DFT results

- defect spinel Zn2Ti3O8, vanadium atom occupying a Ti lattice site: r2SCAN, against HSE06's band edges defect's donor level, below the conduction-band bottom 1.78 eV, defect's acceptor level, above the valence-band top 3.48 eV, defect's deepest level, from the nearer band edge 1.78 eV, peak of the defect's emission 1.89 eV, defect's classical barrier to capture 1.20 eV